According to r2SCAN-D4//ωB97X-D3(BJ), the gas-phase ion-pair formation e⁻ + AsF2Cl → AsF2⁺ + Cl⁻ + e⁻ (remark: not checked against measurements) has a 0 K thermochemical limit for the reaction of 9.11 eV.
At the PBE0-D3(BJ)//ωB97X-D3(BJ) level, the Br-loss channel forming SnF3⁻ in DEA to gaseous SnF3Br (remark: not checked against measurements) shows a 0 K thermochemical limit for the reaction of -1.01 eV.
At the B2GP-PLYP-D3(BJ)//ωB97X-D3(BJ) level, the gas-phase dissociative ionization e⁻ + SiEt2 → SiEt⁺ + C2H5 + 2 e⁻ (remark: not checked against measurements) shows a 0 K thermochemical limit for the reaction of 9.66 eV.
At the r2SCAN-D4//ωB97X-D3(BJ) level, the gas-phase ion-pair formation e⁻ + SiMe3(NCO) → SiMe3⁺ + NCO⁻ + e⁻ (remark: not checked against measurements) shows a 0 K thermochemical limit for the reaction of 8.09 eV.